Calculated properties

Calculations on a free-standing (100) film of 7 cation layers cut from tetragonal (P42/nmc) HfO2 (indexed on a 3.6 × 3.6 × 5.2 Å cell, bare) with r2SCAN+rVV10 (remark: not checked against measurements) yield a surface energy (mean of both faces) of 1.9 J m-2, a ΔE_tot w.r.t. the bulk P21/c phase of 734.3 meV per cation, an E(parent bulk) − E(monoclinic P21/c bulk) of 127.8 meV per cation and an abs(E_vac(top face) − E_vac(bottom face)) of 0.00 eV.
Calculations on a free-standing (010) slab of monoclinic (P21/c) Hf0.5Zr0.5O2 with 6 cation layers (layer-by-layer Hf/Zr alternation, 2 O per surface exchanged for F (2 F per O) in a 27 Å² cell) with one-shot HSE06 on r2SCAN+rVV10 orbitals and geometries (remark: not checked against measurements) yield a surface energy (mean of both faces, relative to the crystal and free HF and H2O at 0 K) of -1.1 J m-2, a formation energy relative to bulk monoclinic P21/c and gas-phase HF and H2O at 0 K of -297.0 meV per cation, an energy of the exchange reaction between the bare film and HF, evolving H2O, per O replaced by 2 F (negative if exothermic) of -2.015 eV and a change in ionization potential relative to the bare film (from the bulk VBM, averaged over both surfaces) of 0.90 eV.
With r2SCAN+rVV10//rev-vdW-DF2, we obtain for a CuAl(100) slab (C2/m) (outer planes as cut: Cu/Cu/Al/Al at depths of 0.0/0.2/1.0/1.3 Å, axes: 12.1 × 4.1 × 6.9 Å) (remark: not checked against measurements) a surface energy (at mid-range chemical potentials) of 2.4 J m-2.
Calculations on an antipolar Pbca ZrO2 (100) slab in vacuum (7 cation layers) (hkl relative to a 10.1 Å × 5.3 Å × 5.1 Å cell, unpassivated) with PBEsol on r2SCAN+rVV10 geometries (remark: not checked against measurements) yield a surface energy (mean of both faces) of 1.8 J m-2, a ΔE_tot w.r.t. the bulk P21/c phase of 477.3 meV per cation, an E(parent bulk) − E(monoclinic P21/c bulk) of 41.0 meV per cation and an abs(E_vac(top face) − E_vac(bottom face)) of 0.13 eV.
With PBEsol on r2SCAN+rVV10 geometries, we obtain for a free-standing wurtzite (P6_3mc) AlN(0001) slab with 6 cation layers ((2×2) surface cell of 33 Å², F⁻ added to the positive face and H⁺ to the negative face, 3 of each) (remark: not checked against measurements) a surface energy (mean of both faces, relative to the crystal and free HF at 0 K) of 0.0 J m-2, a 0 K formation energy E_form relative to wurtzite bulk (P63mc) and HF(g) of -4.7 meV per cation and a ΔE_rxn per pair of charges added to the faces (clean-slab reference, HF consumed, exothermic if negative) of -5.046 eV.
With PBEsol on r2SCAN+rVV10 geometries, we obtain for an isolated Al2O3(100) slab of 6 cation layers built from the θ phase (C2/m) (indices based on a 11.8 × 2.9 × 5.6 Å unit cell, 2×1 supercell, coverage of 2 H2O per 33 Å² on each side) (remark: the same calculation in r2SCAN+rVV10 missed its lab check) a surface energy (mean of both faces, relative to the crystal and free H2O at 0 K) of 0.0 J m-2 and an E_ads per H2O on the clean slab (negative if exothermic) of -0.765 eV.
Calculations on a substrate-free brookite-type TiO2 film ((100) orientation, 6 cation layers) (top and bottom surfaces each with 1 × (3 O removed, 2 N put in their place) per 28 Å² in-plane cell, indices in the 9.2 × 5.4 × 5.1 Å basis) with LDA on r2SCAN+rVV10 geometries (remark: not checked against measurements) yield a surface energy (mean of both faces, relative to the crystal and free NH3 and H2O at 0 K) of 3.9 J m-2, a formation energy from the clean slab per 2 N substituted for 3 O (NH3 consumed, H2O released, negative if exothermic) of 4.655 eV and an abs(E_vac(top face) − E_vac(bottom face)) of 0.00 eV.
With RPBE//rev-vdW-DF2, we obtain for a zirconium trialuminide(101) slab (I4/mmm) (outer planes as cut: Zr/Al/Zr/Al at depths of 0.0/0.5/0.9/1.4 Å, axes: 4.0 × 4.0 × 17.3 Å) (remark: not checked against measurements) a surface energy (at mid-range chemical potentials) of 2.0 J m-2.
Calculations on the 12-cation-layer free-standing (100) slab of NaCl-type MgO (Fm-3m) (bare surfaces) with r2SCAN+rVV10 (remark: not checked against measurements) yield a surface energy (mean of both faces) of 1.3 J m-2, an energy relative to the bulk rock salt (Fm-3m) phase of 117.0 meV per cation and an abs(E_vac(top face) − E_vac(bottom face)) of 0.00 eV.
Calculations on the (201) surface of PtSi (Pnma) (outer planes as cut: Si/Pt/Pt/Si at depths of 0.0/0.1/1.1/1.2 Å, axes: 5.7 × 3.6 × 6.0 Å) with rev-vdW-DF2 (remark: not checked against measurements) yield a surface energy of 1.6 J m-2.
With r2SCAN+rVV10, we obtain for a free-standing (110) film of 8 cation layers cut from cubic (fluorite, Fm-3m) CeO2 (with 2 × (O replaced by NH) on each face per 42 Å² cell) (remark: not checked against measurements) a surface energy (mean of both faces, relative to the crystal and free NH3 and H2O at 0 K) of 2.4 J m-2, an energy relative to the bulk cubic (fluorite, Fm-3m) phase and free NH3 and H2O at 0 K of 787.7 meV per cation and a reaction energy ΔE per replacement of O with NH on the pristine film, consuming NH3 and releasing H2O (negative if favourable) of 1.286 eV.
With LDA on r2SCAN+rVV10 geometries, we obtain for a free-standing (0001) film of 4 cation layers cut from wurtzite (P63mc) ZnO (2×2 cell, with 2 × (OH⁻ added on the positive face and H⁺ added on the negative face) per 36 Å² cell) (remark: not checked against measurements) a surface energy (mean of both faces, relative to the crystal and free H2O at 0 K) of 0.5 J m-2 and a 0 K formation energy E_form relative to wurtzite bulk (P63mc) and H2O(g) of 137.0 meV per cation.
Calculations on a scandium monosilicide(110) slab (Cmcm) (outer planes as cut: Si/Sc/Sc/Si at depths of 0.0/1.0/2.1/3.1 Å, axes: 4.0 × 9.9 × 3.7 Å) with r2SCAN+rVV10//rev-vdW-DF2 (remark: not checked against measurements) yield a surface energy of 2.5 J m-2.
Calculations on a free-standing (11-20) film of 2 cation layers cut from α (corundum, R-3c) Ga2O3 (indexed on a 5.0 × 5.0 × 13.4 Å cell, bare) with r2SCAN+rVV10 (remark: not checked against measurements; it may have no barrier to the lower form; only metastable) yield a surface energy (mean of both faces) of 1.9 J m-2, an energy relative to the bulk β (C2/m) phase of 1128.9 meV per cation, an E_rel with respect to the lowest minimum located for this film of 235 meV per cation and an abs(E_vac(top face) − E_vac(bottom face)) of 0.00 eV.
Calculations on a niobium trialuminide(101) slab (I4/mmm) (outer planes as cut: Al/Al/Nb/Al at depths of 0.0/0.9/1.8/2.6 Å, axes: 3.8 × 3.8 × 8.6 Å) with RPBE//rev-vdW-DF2 (remark: not checked against measurements) yield a surface energy (at mid-range chemical potentials) of 1.8 J m-2.